| Compound | Symmetry | Theory | Result |
|---|---|---|---|
| TlAg2MnBr6 | R3 | r2SCAN+U+rVV10 | ħω_p 0.98 eV; rms band velocity at the Fermi level 1.43 ×10⁵ m/s; product of electrical resistivity ρ and carrier mean free path λ 77.7 ×10⁻¹⁶ Ω m²; smallest intraband plasma frequency 0.91 eV; highest plasma frequency ωp in any direction 1.12 eV; ρλ product along the best axis 60.8 ×10⁻¹⁶ Ω m² |
| Ag2HfS3 | Cmce | DFT-r2SCAN | bandgap pressure coefficient αP -11.4 meV/GPa; calculated change in band gap per unit volumetric strain 0.87 eV; calculated hydrostatic deformation potential of the lowest direct gap (dE/d ln V) 0.20 eV; B 76.3 GPa |
| SrMg9Pt2 | I41/amd | DFT-r2SCAN | Fermi-level density of states 0.60 per eV per atom |
| Cs2TlInCl6 | Fm-3m | r2SCAN+rVV10 | volume 33 Å³/atom |
| lanthanum trihydride | Fm-3m | r2SCAN shifted to the HSE06 gap | refractive index extrapolated to infinite wavelength 3.04; high-frequency dielectric constant 9.22; refractive index at 589 nm 3.26; E_onset (direct absorption, α = 1/μm) 0.77 eV; calculated energy difference ΔE (absorption onset minus band gap) 0.51 eV; E_onset (direct absorption, α = 10/μm) 1.96 eV |
| Cr4ZnC2As | P-6m2 | DFT-r2SCAN | electric field gradient Vzz at As -12.1 ×10²¹ V/m²; asymmetry parameter of the electric field gradient at As 0.00; magnitude of e²qQ/h at the As site 91.1 MHz; As NQR frequency ν_NQR (highest line) 45.5 MHz |
| SrSn(SO4)2 | P-3 | DFT-r2SCAN | electric field gradient Vzz at S -1.25 ×10²¹ V/m²; asymmetry parameter of the electric field gradient at S 0.00; magnitude of e²qQ/h at the S site 2.10 MHz; S NQR frequency ν_NQR (highest line) 1.05 MHz |
| Hf6PdCu | I4/mmm | DFT-r2SCAN | avg. Bader charge (Hf) 0.45 e; avg. Bader charge (Pd) -1.61 e; avg. Bader charge (Cu) -1.08 e |
| Ba5LaPt4 | C2/m | DFT-r2SCAN | Ba-5d N(EF) per eV per Ba atom 0.54; La-5d N(EF) per eV per La atom 0.49; La-4f N(EF) per eV per La atom 0.055; Pt-5d N(EF) per eV per Pt atom 0.043 |
| GdRu2Si2 | I4/mmm | DFT-r2SCAN | logarithmic derivative of the magnetic moment with respect to volume 0.02; B 154 GPa |
| PbZnP2O7 | P21/c | DFT-r2SCAN | DOS effective mass md* of the conduction band 1.1 m₀; CB effective density of states at room temperature 3e+19 cm⁻³; splitting between the lowest and second-lowest conduction bands 0.30 eV; effective mass of holes 3.7 m₀; hole density-of-states effective mass 6.1 m₀; 300 K effective density of valence-band states NV 3.8e+20 cm⁻³ |
| Li2TlI2Br | P-4m2 | r2SCAN+rVV10 | volume 31 Å³/atom |
| C36H30N4 | P-1 | r2SCAN+rVV10 | bulk modulus B 10 GPa |
| RbTlThCl6 | P-31c | r2SCAN+rVV10 | calculated band gap 4.4 eV |
| Hf2AuIn | P4/mmm | DFT-r2SCAN | bulk modulus B 125 GPa |
| KRhTeO6 | P312 | DFT-r2SCAN | DOS effective mass md* of the conduction band 12 m₀; CB effective density of states at room temperature 1e+21 cm⁻³; energy distance to the next-lowest conduction band with the same spin orientation 0.08 eV; effective mass of holes 6.3 m₀; hole density-of-states effective mass 5.5 m₀; 300 K effective density of valence-band states NV 3.2e+20 cm⁻³ |